Computed values

Task: estimate the LAK result for ReTe2 (Pa-3) (remark: doubtful: it includes the strain energy of another functional's geometry).
Answer: relative energy vs. the 2H polytype -4.12 meV atom⁻¹

Task: estimate the rev-vdW-DF2 result for 1T-TaSe2 (P-3m1) (remark: doubtful: it includes the strain energy of another functional's geometry).
Answer: relative energy vs. the 2H polytype 13.33 meV atom⁻¹

Task: estimate the LDA result for 3R-tungsten disulfide.
Answer: relative energy vs. the 2H polytype 1.49 meV atom⁻¹, G$_{H}$ 54.45 GPa, E$_{Hill}$ 130.7 GPa and Poisson's ratio (Hill) 0.200
In experiments on WS2 (P63/mmc), the Young's modulus is 302.4 GPa (monolayer).

Task: estimate the r²SCAN result for tungsten ditelluride (Pnma, no. 62) (remark: doubtful: it includes the strain energy of another functional's geometry).
Answer: relative energy vs. the 2H polytype -33.64 meV atom⁻¹